Computed values

formula; symmetry; case; method; remark; result
HfSiO4; I41/amd; Al on Si's site next to F on O's site, charge 0, atom: Al with 3 O at 1.70 Å and 1 F at 1.76 Å, part of the defect; PBEsol ΔSCF on r2SCAN geometries; such values missed their lab check, which had only other elements; core-level Al 2p binding-energy shift (relative to Al on Si's site at charge -1) 1.15 eV
Al2O3/Ge(001); -; "Al atom (bonded to 5 O at 1.79 to 1.98 Å; 3.4 Å from the defect's centre; 2.9 Å into the amorphous Al2O3 from the interface) at a Ge dangling bond (backed by three Ge) (charge +1; 0.3 Å into the Ge from the interface) in a stack"; HSE06 ΔSCF; "atoms' shifts narrowly missed their lab check; one small model of the interface; includes a wider rearrangement of the stack; the frozen core made Al's shifts 12% off in test molecules"; core-level Al 2p binding-energy shift (relative to the same atom without the defect) 1.11 eV
Al2O3 on the cation-terminated (001) face of In0.5Ga0.5As; -; "Al atom (bonded to 4 O at 1.71 to 1.80 Å; 1.8 Å from the defect's centre; 1.8 Å into the amorphous Al2O3 from the interface) at an O vacancy (charge 0; at the interface) in a stack"; r2SCAN ΔSCF on HSE06 geometries; "atoms' shifts narrowly missed their lab check; one small model of the interface; the alloy is an ordered stand-in; includes a wider rearrangement of the stack; its carriers may lie in a trap of the stack's own; atoms move off their sites; the frozen core made Al's shifts 12% off in test molecules"; core-level Al 2p binding-energy shift (relative to the mean line inside the amorphous Al2O3 without the defect) -0.17 eV
α-Al2O3; -; complex of a C atom occupying an O lattice site and a Si atom occupying an Al lattice site, charge -3, atom: Al with 5 O at 1.77 to 2.22 Å and 1 C at 1.89 Å, 1.9 Å from the defect; PBEsol ΔSCF on r2SCAN geometries; such values missed their lab check, which had only other elements; core-level Al 2p binding-energy shift (relative to the perfect crystal) -2.44 eV
Al1 N1; -; complex of a Be atom occupying an Al lattice site and a C atom occupying a N lattice site, charge 0, atom: Al with 3 N at 1.87 to 1.92 Å and 1 C at 1.93 Å, 1.9 Å from the defect; HSE06 ΔSCF on r2SCAN geometries; such values missed their lab check, which had only other elements; core-level Al 2p binding-energy shift (relative to the perfect crystal) -0.38 eV
bilayer of a-Al2O3 on top of a-SiO2; -; "Al atom (bonded to 4 O at 1.70 to 1.89 Å; 2.9 Å from the defect's centre; 3.2 Å into the amorphous Al2O3 from the interface) at an O vacancy with added 2 H (charge +2; 0.4 Å into the amorphous Al2O3 from the interface) in a stack"; HSE06 ΔSCF; "atoms' shifts narrowly missed their lab check; one small model of the interface; includes a wider rearrangement of the stack; the frozen core made Al's shifts 12% off in test molecules"; core-level Al 2p binding-energy shift (relative to the mean line inside the amorphous Al2O3 without the defect) 1.50 eV
rhombohedral LaAlO3; R-3c, no. 167; complex of a N atom occupying an O lattice site and an Al-site vacancy, charge +2, atom: Al with 5 O at 1.78 to 1.88 Å, 3.6 Å from the defect; PBEsol ΔSCF on r2SCAN geometries; such values missed their lab check, which had only other elements; core-level Al 2p binding-energy shift (relative to the perfect crystal) 0.42 eV
(0001) Al0.25Ga0.75N capped with Al2O3; -; "Al atom (bonded to 4 O at 1.74 to 1.85 Å; 3.3 Å from the defect's centre; 4.8 Å into the amorphous Al2O3 from the interface at the Ga face (0001) of Al0.25Ga0.75N) at interstitial H (charge +1; 4.9 Å into the amorphous Al2O3 from the interface at the N face (000-1) of Al0.25Ga0.75N) in a stack"; HSE06 ΔSCF; "atoms' shifts narrowly missed their lab check; one small model of the interface; the glass has partly ordered; the frozen core made Al's shifts 12% off in test molecules"; core-level Al 2p binding-energy shift (relative to the same atom without the defect) 0.39 eV
Al2O3/Si(001); -; "Al atom (bonded to 4 O at 1.77 to 1.87 Å and 1 P at 2.64 Å; bonded to the added P; 1.5 Å into the amorphous Al2O3 from the interface) at a Si dangling bond (backed by two Si and one O) with P in place of the Si (charge -2; 0.5 Å into the Si from the interface) in a stack"; r2SCAN ΔSCF on HSE06 geometries; "atoms' shifts narrowly missed their lab check; one small model of the interface; includes a wider rearrangement of the stack; the defect has rebonded away from its first site; the frozen core made Al's shifts 12% off in test molecules"; core-level Al 2p binding-energy shift (relative to the same atom without the defect) -1.21 eV
non-crystalline HfO2 confined between the (001) faces of two Ti3AlC electrodes; -; "Al atom (bonded to 8 Ti at 2.69 to 3.12 Å, 1 Hf at 2.79 Å and 1 La at 3.18 Å; bonded to the added La; in the electrode's outer plane) at La on Hf's site (2.7 Å into the amorphous HfO2 from the electrode's outer plane) in a stack"; r2SCAN ΔSCF; "atoms' shifts narrowly missed their lab check; one small model of the interface; the stack's own moments are left out; the frozen core made Al's shifts 12% off in test molecules"; core-level Al 2p binding-energy shift (relative to the same atom without the defect) -0.07 eV
Ga1 N1; -; complex of an Al atom occupying a Ga lattice site and the N self-interstitial, charge +3, atom: Al with 5 N at 1.86 to 2.19 Å and 3 Ga at 2.68 Å, part of the defect; r2SCAN ΔSCF; such values missed their lab check, which had only other elements; "core-level Al 2p binding-energy shift (relative to Al on Ga's site at charge 0) 1.67 eV; initial-state part of the Al 2p shift (relative to Al on Ga's site at charge 0) 1.71 eV; final-state (screening) part of the Al 2p shift (relative to Al on Ga's site at charge 0) -0.04 eV"
pseudomorphic Al0.25Ga0.75N on GaN(0001); -; "Al atom (bonded to 3 N at 1.88 to 1.90 Å; 1.9 Å from the defect's centre; 3.6 Å into the Al0.25Ga0.75N from the interface at the N face (000-1) of GaN) at an N vacancy (charge 0; spin moment 1 μB; 4.1 Å into the Al0.25Ga0.75N from the interface at the N face (000-1) of GaN) in a stack"; r2SCAN ΔSCF on HSE06 geometries; "atoms' shifts narrowly missed their lab check; one small model of the interface; the alloy is an ordered stand-in; the mean of any spin-split line; includes a move of the unpaired electrons, which photoemission may not show; the frozen core made Al's shifts 12% off in test molecules"; core-level Al 2p binding-energy shift (relative to the same atom without the defect) -0.01 eV
single-layer MoS2 with an amorphous Al2O3 overlayer; -; "Al atom (bonded to 3 O at 1.68 to 1.92 Å and 1 F at 1.77 Å; bonded to the added F; 2.5 Å into the amorphous Al2O3 from the interface) at an O dangling bond (backed by two Al) with F in place of the O (charge 0; 2.0 Å into the amorphous Al2O3 from the interface) in a stack"; r2SCAN ΔSCF on HSE06+D3(BJ) geometries; "atoms' shifts narrowly missed their lab check; one small model of the interface; the frozen core made Al's shifts 12% off in test molecules"; core-level Al 2p binding-energy shift (relative to the same atom without the defect) 0.30 eV
(0001) GaN capped with Al2SiO5; -; "Al atom (bonded to 4 O at 1.73 to 1.84 Å and 1 F at 2.10 Å; bonded to the added F; 2.8 Å into the amorphous Al2SiO5 from the interface at the Ga face (0001) of GaN) at a Ga dangling bond (backed by three N) with added F (charge 0; 0.2 Å into the GaN from the interface at the Ga face (0001) of GaN) in a stack"; PBEsol ΔSCF on HSE06 geometries; "atoms' shifts narrowly missed their lab check; one small model of the interface; the frozen core made Al's shifts 12% off in test molecules"; "core-level Al 2p binding-energy shift (relative to the same atom without the defect) 0.06 eV; initial-state part of the Al 2p shift (relative to the same atom without the defect) 0.04 eV; final-state (screening) part of the Al 2p shift (relative to the same atom without the defect) 0.02 eV"